Computed values

V on Mg's site in MgCdGe2As4 in I-4 (in the growth that favours it most) was studied in r²SCAN+rVV10 with HSE06 band edges (remark: further charges may be stable), where its formation energy with Fermi level in mid gap equals 1.27 eV. Within r²SCAN, stillwellite-type lead borophosphate(10$\bar{1}$0) (O termination above O and PbP, from the bulk band edges) is found to have an ionization energy of 8.29 eV. MnRh$_2$Zr in P4/mmm was studied in r²SCAN, where its magnetisation equals 0.87 T and its spin polarisation at Fermi level equals -52 %. Al on the Mg site in AgAsMgO$_4$ in I$\bar{4}$ (assuming phase equilibrium with the bulk decomposition products) was studied in r²SCAN with HSE06 band edges (remark: further charges may be stable), where its formation energy with Fermi level at valence band top (charge +1) equals -1.43 eV and its formation energy with Fermi level at valence band top (charge -1) equals 5.46 eV. Within r²SCAN, the Al–vacancy pair moving on the Zn sublattice in zinc selenide (singly negative) (remark: this method missed its lab check) is found to have a migration barrier (in all three dimensions) of 1.54 eV. Within r²SCAN with HSE06 band edges, O on the F site in F$_5$LiTi in C2/c (4e site at (0, 0.93, 0.25), most favorable growth conditions for the defect) (remark: further charges may be stable) is found to have a formation energy with Fermi level in mid gap of 1.49 eV. Sr on the Bi site in Bi$_2$O$_6$Sr in P$\bar{3}$1m was studied in r²SCAN with HSE06 band edges (remark: further charges may be stable), where its zero phonon line (hole capture at charge +2) equals 1.51 eV, its relaxation energy (hole capture at charge +2) equals 1.08 eV, its mean phonon energy (hole capture at charge +2) equals 32 meV, its lower bound on the Huang Rhys factor (hole capture at charge +2) equals 33.5 and its classical barrier to nonradiative capture (hole capture at charge +2) equals 0.04 eV. $\mathrm{Ru_{i}}$ migration in zinc oxide (doubly positive) was studied in r²SCAN (remark: At the highest saddle the closed shell isn't the lowest electronic state; If the spin changes on the way, to 4 unpaired electrons, the barrier in r2SCAN in the smaller cell could be as low as 1.13 eV; If the spin changes on the way, to 2 unpaired electrons, the barrier in r2SCAN could be as low as 1.01 eV; If the spin changes on the way, to 2 unpaired electrons, the barrier in HSE06 could be as low as 1.35 eV), where its migration barrier (within the (0 0 1) plane) equals 1.74 eV and its upper bound on the migration barrier (in all three dimensions) equals 1.87 eV.